| Crystal | System | Theory | Remark | Result |
|---|---|---|---|---|
| amorphous Al<sub>2</sub>O<sub>3</sub> capped with amorphous HfO<sub>2</sub> | O atom (bonded to 3 Al at 1.74 to 1.85 Å; 2.4 Å from the defect's centre; 3.0 Å into the amorphous Al2O3 from the interface) at an O vacancy (charge 0; 1.9 Å into the amorphous Al2O3 from the interface) in a stack | r2SCAN ΔSCF on HSE06 geometries | atoms' shifts narrowly missed their lab check; one small model of the interface | O 1s chemical shift from the average binding energy in the bulk-like region of the amorphous Al<sub>2</sub>O<sub>3</sub> in the absence of the defect -0.06 eV |
| hydrolysis of the Si–O bond in the SiO<sub>2</sub> cluster model Si(OSiH<sub>3</sub>)(OH)<sub>2</sub>-OSiH<sub>3</sub> by H2O in aqueous solution | neat H₂O, associative path, 4 added explicit H₂O | r2SCAN-D4/SMD//B3LYP-D4 | this method missed its lab check | G<sub>rel</sub> of the reactant complex (RC) at 25 °C, with the infinitely separated reactants set to zero 4.8 kJ mol⁻¹; ΔG of TS1 for Si-O bond formation at 25 °C with respect to the separate reactants 55.4 kJ mol⁻¹; Gibbs free energy of the first intermediate (adduct) relative to the separated reactants at 25 °C 49.5 kJ mol⁻¹; ΔG‡ of TS2 (2 H transfers) measured from the separated reactants at 25 °C 63.2 kJ mol⁻¹; relative free energy at 25 °C of the adduct formed as the second intermediate, with the sum of the isolated reactants set to zero 65.1 kJ mol⁻¹; G(INT3, adduct) − G(separated reactants) at 25 °C 66.0 kJ mol⁻¹ |